{"compound": "VZrMg14", "space_group": "Amm2", "method": "r²SCAN", "states at the Fermi level [per eV per atom]": 0.42}
{"compound": "RuNi2S4", "space_group": "Imma", "method": "r²SCAN", "mean field temperature [K]": 274, "Curie Weiss temperature [K]": 184}
{"compound": "HfSc", "space_group": "P-6m2", "method": "r²SCAN", "magnetic moment [μB per atom]": 0.1}
{"compound": "KEu2I5", "space_group": "P21/c", "method": "r2SCAN+rVV10", "formation energy [eV per atom]": -1.8}
{"compound": "ordered LaIn0.75Ga0.25", "space_group": "Pmm2", "method": "r²SCAN", "resistivity times mean free path along worst axis [×10⁻¹⁶ Ω m²]": 58.8, "spin polarisation of current [%]": 1}
{"compound": "Au2PdMg3La3", "space_group": "P-62m", "method": "r²SCAN", "electrons per atom (filled shells, Au 5d)": 9.5, "band centre from the Fermi level (filled shells, Au 5d) [eV]": -5.15}
{"compound": "Ti3PdAl4", "space_group": "P4/mmm", "method": "r²SCAN", "bulk modulus [GPa]": 130}
{"compound": "HfMn2CaO6", "space_group": "R3", "method": "r2SCAN+U", "electron density of states mass [m_e]": 2.9, "effective density of conduction states at 300 K [per cm³]": 1.3e+20, "distance to the next conduction band of its spin [eV]": 0.72, "distance to the conduction bottom of the other spin [eV]": 1.64, "hole mass [m_e]": 0.98, "hole density of states mass [m_e]": 2.1}
{"compound": "SnRb2Br5Cl", "space_group": "I4mm", "method": "r2SCAN+rVV10", "mean Bader basin volume (Rb) [Å³]": 29.0, "mean Bader basin volume (Sn) [Å³]": 13.9, "mean Bader basin volume (Br) [Å³]": 37.0, "mean Bader basin volume (Cl) [Å³]": 33.0}
{"compound": "GaPd2Ca", "space_group": "P6_3/mmc", "method": "r²SCAN", "states at the Fermi level per eV per atom of its element (Ca 3d)": 0.26, "states at the Fermi level per eV per atom of its element (Pd 4d)": 0.16, "states at the Fermi level per eV per atom of its element (Ga 4s)": 0.066, "states at the Fermi level per eV per atom of its element (Ga 4p)": 0.55}
{"compound": "Rh2Nb", "space_group": "Cmmm", "method": "r²SCAN", "nearest neighbours (Nb–Rh) [Å]": 2.66}
{"compound": "MoTeS", "space_group": "R3m", "method": "r2SCAN+rVV10", "formation energy [eV per atom]": -0.6}